{"formula": "baddeleyite-type hafnia", "case": "substitutional technetium on the hafnium site, net spin moment: 2 μB for charge -1, 1 μB for charge -2", "xc": "HSE06 hybrid DFT", "remark": "such values missed their lab check", "E(q = -1, Req of q = -2) − E(q = -1, Req of q = -1) [eV]": 0.88, "Huang–Rhys S of the final charge state -1 after a vertical transition at the geometry of charge state -2": 18, "effective phonon energy ħΩ in charge state -1, along the -1/-2 configuration coordinate [meV]": 41, "E(q = -2, Req of q = -1) − E(q = -2, Req of q = -2) [eV]": 0.81, "Huang–Rhys S of the final charge state -2 after a vertical transition at the geometry of charge state -1": 17, "effective phonon energy ħΩ in charge state -2, along the -1/-2 configuration coordinate [meV]": 38}
{"formula": "β-Si3N4", "sg": "P63/m", "case": "interstitial O, net spin 0 μB at charge 0 and 1 μB at charge -1", "xc": "DD-r²SCAN", "remark": "a lower electronic state was found; one charge is never the lowest (negative U); such values missed their lab check", "E(q = 0, Req of q = -1) − E(q = 0, Req of q = 0) [eV]": 2.88, "Huang–Rhys S of the final charge state 0 after a vertical transition at the geometry of charge state -1": 30, "effective phonon energy ħΩ in charge state 0, along the 0/-1 configuration coordinate [meV]": 94, "E(q = -1, Req of q = 0) − E(q = -1, Req of q = -1) [eV]": 4.03, "Huang–Rhys S of the final charge state -1 after a vertical transition at the geometry of charge state 0": 72, "effective phonon energy ħΩ in charge state -1, along the 0/-1 configuration coordinate [meV]": 55}